Calculated properties

At the HSE06 on r2SCAN geometries level, an O atom (bonded to 2 Ga and 1 Zn; 2.86 Å from the defect) at interstitial H (charge -1; as H on metal; nearest metals Zn at 1.7 Å, In at 1.8 Å, In at 2.6 Å, In at 3.3 Å and Ga at 3.7 Å) in amorphous phase of In-Ga-Zn-O with 3:2:1 cation stoichiometry (remark: such values missed their lab check; a learned potential made the glass; usually not the lowest form at this charge) shows a quadrupole coupling C_Q of ¹⁷O of 5.16 MHz.

At the ωB97M-V//r2SCAN+rVV10 level, the etch step *HfCl + HCl(g) → *HfCl-Cl + H (on 1 O), where Cl is shared with Hf (HCl splitting its H-Cl bond; once the site has reacted with 1 HCl) on bare m-HfO$_2$($\bar{1}$11) surface (1.31 nm² cell) (remark: not checked against measurements; a higher saddle may lie on the way; a lower path may exist; the saddle covers only a later part of the step) shows an activation barrier (from the start of the path) of 0.32 eV and a transition-state energy (relative to the separated reactants) of -0.81 eV.